Compound, Symmetry, Theory, Result
sodium bismuth indium oxide (Na4BiIn3O8), "R-3m, no. 166", r2SCAN shifted to the HSE06 gap, refractive index at 589 nm (E ⊥ c) 2.11; refractive index along the c axis at 589 nm 1.98
Rb2NaOBr, P4/mmm, r2SCAN+rVV10 shifted to the HSE06 gap, refractive index at 589 nm (E ⊥ c) 1.78; refractive index along the c axis at 589 nm 1.73
C14H30O22S2Zn, "P-1, no. 2", r2SCAN+rVV10 shifted to the HSE06 gap, "n (λ = 589 nm, E at 12° to b) 1.51; refractive index at 589 nm in a direction 22° from the a axis 1.74; refractive index (589 nm, 19° from c) 1.80"
calcium lead zinc fluoride (CaPbZn2F8), "I-4, no. 82", r2SCAN shifted to the HSE06 gap, refractive index at 589 nm (E ⊥ c) 1.61; refractive index along the c axis at 589 nm 1.60
Cl4 I2 Rb2 Ti1, "I4/mmm, no. 139", r2SCAN+rVV10 shifted to the HSE06 gap, refractive index at 589 nm (E ⊥ c) 2.18; refractive index along the c axis at 589 nm 2.41
scandium cobalt hydride (ScCoH3), "Cmcm, no. 63", r2SCAN shifted to the HSE06 gap, refractive index na at 589 nm 5.89; refractive index nb at 589 nm 4.48; refractive index along the c axis at 589 nm 4.42
MnGe2O6, P42/mnm, r2SCAN+U shifted to the HSE06 gap, refractive index at 589 nm (E ⊥ c) 2.28; refractive index along the c axis at 589 nm 2.42
vanadium fluorophosphate (V(PO4)F), "P-1, no. 2", r2SCAN+U shifted to the HSE06 gap, "refractive index (589 nm, 7° from c) 1.93; refractive index at 589 nm in a direction 5° from the a axis 2.02; refractive index at 589 nm nearly normal to the ac plane 2.25"
potassium sodium iodide (K2NaI3), "Immm, no. 71", r2SCAN+rVV10 shifted to the HSE06 gap, refractive index na at 589 nm 1.80; refractive index nb at 589 nm 1.80; refractive index along the c axis at 589 nm 1.81
iridium bismuth phosphide (IrBiP), "P2_1/c, no. 14", r2SCAN shifted to the HSE06 gap, "refractive index nb at 589 nm 4.17; refractive index at 589 nm in a direction 55° from the a axis 4.99; refractive index (589 nm, 33° from c) 5.12"
barium lanthanum nickel oxide (BaLa3Ni2O8), "Amm2, no. 38", r2SCAN+U shifted to the HSE06 gap, refractive index na at 589 nm 1.91; refractive index nb at 589 nm 2.19; refractive index along the c axis at 589 nm 2.34
barium titanium fluoride (BaTiF5), "C2/c, no. 15", r2SCAN+U shifted to the HSE06 gap, refractive index along the c axis at 589 nm 1.45; refractive index nb at 589 nm 1.45; refractive index along a* (λ = 589 nm) 1.49
cesium cobalt protactinium oxide (CsCo2PaO6), "Cmcm, no. 63", r2SCAN+U shifted to the HSE06 gap, refractive index na at 589 nm 2.08; refractive index nb at 589 nm 2.18; refractive index along the c axis at 589 nm 1.87
As1 Li1 N1 Pa1, "P4/nmm, no. 129", r2SCAN shifted to the HSE06 gap, refractive index at 589 nm (E ⊥ c) 4.34; refractive index along the c axis at 589 nm 4.35
ordered Mg0.5Zn0.5S, "Cm, no. 8", r2SCAN shifted to the HSE06 gap, "refractive index (589 nm, 13° from c) 2.18; refractive index nb at 589 nm 2.19; refractive index at 589 nm in a direction 15° from the a axis 2.20"
C8H12CuN4O6V2, "P2_1/c, no. 14", r2SCAN+rVV10 shifted to the HSE06 gap, "refractive index na at 589 nm 1.82; refractive index nb at 589 nm 1.85; n(589 nm, E ⊥ ab) 1.95"
C16H9NO2S, P-1, r2SCAN+rVV10 shifted to the HSE06 gap, "refractive index at 589 nm in a direction 40° from the a axis 1.54; refractive index (589 nm, 54° from c) 2.15; refractive index (589 nm, 37° from c) 2.49"
rubidium lead sulfide (Rb2PbS2), "P2_1/c, no. 14", r2SCAN+rVV10 shifted to the HSE06 gap, "refractive index nb at 589 nm 2.25; refractive index (589 nm, 11° from c) 2.27; refractive index at 589 nm in a direction 27° from the a axis 2.42"
thallium mercury ruthenium oxide (TlHgRu2O8), "C2/m, no. 12", r2SCAN shifted to the HSE06 gap, "refractive index at 589 nm in a direction 12° from the a axis 2.08; refractive index (589 nm, 23° from c) 2.38; refractive index nb at 589 nm 2.91"
Co1 Ga1 I1 O6, "P-31c, no. 163", r2SCAN shifted to the HSE06 gap, refractive index at 589 nm (E ⊥ c) 2.05; refractive index along the c axis at 589 nm 2.00
BaMoO4, C2/m, r2SCAN shifted to the HSE06 gap, "refractive index nb at 589 nm 1.86; refractive index na at 589 nm 1.87; n(589 nm, E ⊥ ab) 1.93"
rubidium calcium neptunium oxide (Rb2Ca2NpO6), "C2/m, no. 12", r2SCAN shifted to the HSE06 gap, "n(589 nm, E ⊥ ab) 1.74; refractive index na at 589 nm 1.82; refractive index nb at 589 nm 1.83"
C16H14MnN8, "P2_1/c, no. 14", r2SCAN+rVV10 shifted to the HSE06 gap, "refractive index at 589 nm in a direction 15° from the a axis 1.64; refractive index nb at 589 nm 1.72; refractive index (589 nm, 29° from c) 1.82"
cesium protactinium fluoride (Cs2PaF7), "C2/c, no. 15", r2SCAN shifted to the HSE06 gap, "refractive index (589 nm, 9° from c) 1.57; refractive index nb at 589 nm 1.60; refractive index at 589 nm for light polarized almost perpendicular to the bc plane 1.61"
silver bismuth tin selenide (AgBiSnSe3), "P2_1/m, no. 11", r2SCAN shifted to the HSE06 gap + spin-orbit coupling, "refractive index at 589 nm for light polarized almost perpendicular to the bc plane 4.51; refractive index nb at 589 nm 4.81; refractive index (589 nm, 3° from c) 4.69"
Fr1 Lu1 Po2, "R-3m, no. 166", r2SCAN+rVV10 shifted to the HSE06 gap, refractive index at 589 nm (E ⊥ c) 3.23; refractive index along the c axis at 589 nm 3.18
barium tin antimonide (Ba3Sn2Sb4), "C2/c, no. 15", r2SCAN+rVV10 shifted to the HSE06 gap, "refractive index at 589 nm in a direction 52° from the a axis 3.20; refractive index (589 nm, 20° from c) 3.82; refractive index nb at 589 nm 4.09"
C26H16N8O2, P-1, r2SCAN+rVV10 shifted to the HSE06 gap, "refractive index (589 nm, 41° from c) 1.32; refractive index at 589 nm in a direction 34° from the a axis 2.02; n (λ = 589 nm, E at 42° to b) 3.32"
rubidium copper bismuth arsenide (Rb4Cu2BiAs), "Amm2, no. 38", r2SCAN+rVV10 shifted to the HSE06 gap, refractive index na at 589 nm 3.50; refractive index nb at 589 nm 2.89; refractive index along the c axis at 589 nm 3.40
CsPHSe3, C2/m, r2SCAN+rVV10 shifted to the HSE06 gap, "refractive index at 589 nm in a direction 38° from the a axis 2.41; refractive index nb at 589 nm 2.42; refractive index (589 nm, 46° from c) 2.58"
C14H12O2, "P-1, no. 2", r2SCAN+rVV10 shifted to the HSE06 gap, "refractive index (589 nm, 57° from c) 1.58; refractive index (589 nm, 43° from c) 1.83; refractive index at 589 nm in a direction 27° from the a axis 1.98"
barium nickel hydride (Ba2NiH6), "Cmce, no. 64", r2SCAN shifted to the HSE06 gap, refractive index na at 589 nm 2.10; refractive index nb at 589 nm 2.65; refractive index along the c axis at 589 nm 2.65